a-HfO2 with 6.7 OH nm⁻², recoil ejection of O from the surface, kick along the outward normal to the O atom, which has 3 O-Hf bonds to the surface and lies 3.17 Å below the highest atom, 1.19 nm² cell at 0 K, one trajectory after a recoil of 12.65 eV by r²SCAN molecular dynamics (remark: a learned potential made the glass) -> perpendicular kinetic energy E⊥ of O at 43.98 fs 2.72 eV, perpendicular kinetic energy E⊥ of O at 52.97 fs 2.45 eV, perpendicular kinetic energy E⊥ of O at 61.97 fs 2.24 eV, perpendicular kinetic energy E⊥ of O at 72.47 fs 2.07 eV, perpendicular kinetic energy E⊥ of O at 82.97 fs 1.95 eV